Computed values

[MACE-MPA-0 (machine-learned potential)] TaNb2SbO10 in Pm: bulk modulus = 161 GPa
[rev-vdW-DF2] PbSi2C2Sn in P3m1 (remark: doubtful): density of states within about 0.4 eV of the Fermi level = 0.241 states/eV per atom
[PBEsol] Ga₆Al₂P₇As in P3m1, +2.25% biaxial strain in the (0001) plane, other dimensions held: hole mass (harmonic mean over directions) = 0.290 m_e, energy relative to the unstrained cell = 12.35 meV/atom, mean in-plane stress, positive in tension = 4.232 GPa
[PET-MAD-S 1.6+D3(BJ) (machine-learned potential)] LiHgP in F4̄3m, +1% biaxial strain in the (111) plane (remark: without LO-TO splitting): highest zone-center phonon frequency = 267 cm⁻¹
[GW (G₀W₀@PBE)] NaBiF₂Br₂ in P4mm, +2% biaxial strain in the (001) plane: calculated smallest direct gap = 3.187 eV
[PBE+D3(BJ)] Li₂ClF in P4/mmm, +1.5% uniaxial strain along [100] (remark: doubtful): lowest optical phonon at the zone centre (negative if imaginary) = -222.6 cm⁻¹
[SCAN] SnGeSe₄, ultrathin sheet, +2.4% biaxial strain in its plane: ionization potential = 6.23 eV
[r2SCAN] RuSn2 in I4/mcm, at 10 GPa: density of states within about 0.2 eV of the Fermi level = 0.553 states/eV per atom